PBEsol ΔSCF on r2SCAN+rVV10 geometries run on amorphous Si₃N₄ surface with 4.3 NH₂ and 4.3 NH groups per nm², N atom (in a molecule with no bond to the surface; bonded to 2 C and Si; accepting an H bond from N) of intact adsorbed SiMe3(NMe2), adsorbate coverage of 0.86 per nm² (remark: its lab check passed, but had no case like this; one small patch, and a learned potential made the glass; the surface is metastable, as it has a lower form) finished: BE(N 1s) relative to E_vac of the surface prior to adsorption (single-line experimental calibration) = 403.30 eV, XPS chemical shift of N 1s from the substrate component = 2.14 eV
PBEsol ΔSCF on r2SCAN+rVV10 geometries run on aminated monoclinic HfO₂(001) slab with 3.8 NH₂ and 3.8 OH per nm², both in bridge sites, N atom (in C8H25N4Sn; bonded to 2 C and Sn; one of 2 alike) of reacted Sn(NMe2)4 (turned into C8H25N4Sn (with H from the slab, on Hf and N)), adsorbate coverage of 0.95 per nm² (remark: its lab check passed, but had no case like this; the surface is metastable, as it has a lower form; other products may be lower) finished: BE(N 1s) relative to E_vac of the surface prior to adsorption (single-line experimental calibration) = 402.19 eV
HSE06 ΔSCF on r2SCAN+rVV10 geometries run on α-cristobalite SiO2(101) with 2.4 OSiMe3 and 2.4 OH per nm², N atom (in a molecule with no bond to the surface; bonded to 2 C and Si; one of 3 alike) of intact adsorbed SiH(NMe2)3, coverage 0.61 per nm² (remark: its lab check passed, but had no case like this; one of several forms of this termination) finished: BE(N 1s) relative to E_vac of the surface prior to adsorption (single-line experimental calibration) = 403.48 eV